Simulation summary

the vapor-phase elimination of atomic F from TaHF3 to give TaHF2 was studied in ωB97M-V//ωB97X-D3(BJ) (remark: not checked against measurements; a ground state's spin is unsure), where its dissociation energy at 0 K equals 6.03 eV.
the gas-phase dissociation Sn(vinyl) → Sn + C2H3 was studied in ωB97M-V//ωB97X-D3(BJ) (remark: not checked against measurements; an atom's spin-orbit lowering may be too small), where its dissociation energy at 0 K equals 2.65 eV.
the gas-phase dissociation SeOBr2 → SeOBr + Br was studied in r²SCAN-D4//ωB97X-D3(BJ) (remark: not checked against measurements), where its dissociation energy at 0 K equals 1.80 eV.
the vapor-phase elimination of atomic Cl from IrClBr2 to give IrBr2 was studied in CCSD(T)//ωB97X-D3(BJ) (remark: not checked against measurements), where its dissociation energy at 0 K equals 2.49 eV.
the gas-phase dissociation BMe2(OMe) → BMe(OMe) + CH3 was studied in ωB97M-V//ωB97X-D3(BJ) (remark: not checked against measurements), where its dissociation energy at 0 K equals 4.44 eV.
Within ωB97M-V//ωB97X-D3(BJ), cleavage of the TiF–NH2 bond in gas-phase TiF(NH2) (remark: not checked against measurements) is found to have a dissociation energy at 0 K of 4.00 eV.
the gas-phase dissociation Te(CF3)Cl → TeCl + CF3 was studied in r²SCAN-D4//ωB97X-D3(BJ) (remark: not checked against measurements), where its dissociation energy at 0 K equals 1.93 eV.
Within B2GP-PLYP-D3(BJ)//ωB97X-D3(BJ), the gas-phase dissociation V(O)Me → VO + CH3 (remark: not checked against measurements) is found to have a dissociation energy at 0 K of 2.24 eV.
Within ωB97M-V//ωB97X-D3(BJ), the gas-phase dissociation ZrF4(OH2) → ZrF3(OH2) + F (remark: not checked against measurements) is found to have a dissociation energy at 0 K of 6.73 eV.
the gas-phase dissociation GeH2(NMe2) → GeH2 + NMe2 was studied in CCSD(T)//ωB97X-D3(BJ) (remark: not checked against measurements), where its dissociation energy at 0 K equals 2.13 eV.
Within B2GP-PLYP-D3(BJ)//ωB97X-D3(BJ), the gas-phase dissociation phenol → OPh + H (remark: not checked against measurements; spin-contaminated) is found to have a dissociation energy at 0 K of 3.77 eV.
the gas-phase dissociation Ga(MeCp) → Ga + MeCp was studied in r²SCAN-D4//ωB97X-D3(BJ) (remark: not checked against measurements), where its dissociation energy at 0 K equals 3.46 eV.
Within PBE0-D3(BJ)//ωB97X-D3(BJ), the vapor-phase elimination of atomic F from (CF3)2CO to give CF3C(O)CF2 (parent molecule: hexafluoroacetone) (remark: not checked against measurements) is found to have a dissociation energy at 0 K of 4.49 eV.
the gas-phase dissociation Al(vinyl)Cl2 → Al(vinyl)Cl + Cl was studied in PBE0-D3(BJ)//ωB97X-D3(BJ) (remark: not checked against measurements), where its dissociation energy at 0 K equals 4.99 eV.
cleavage of the BH–H2O bond in gas-phase BH(OH2) was studied in B2GP-PLYP-D3(BJ)//ωB97X-D3(BJ) (remark: not checked against measurements; a structure keeps a stray imaginary mode; the neutral has a lower form), where its dissociation energy at 0 K equals 0.30 eV.
Within ωB97M-V//ωB97X-D3(BJ), the vapor-phase elimination of atomic F from PF2Cl to give PFCl (remark: not checked against measurements) is found to have a dissociation energy at 0 K of 5.35 eV.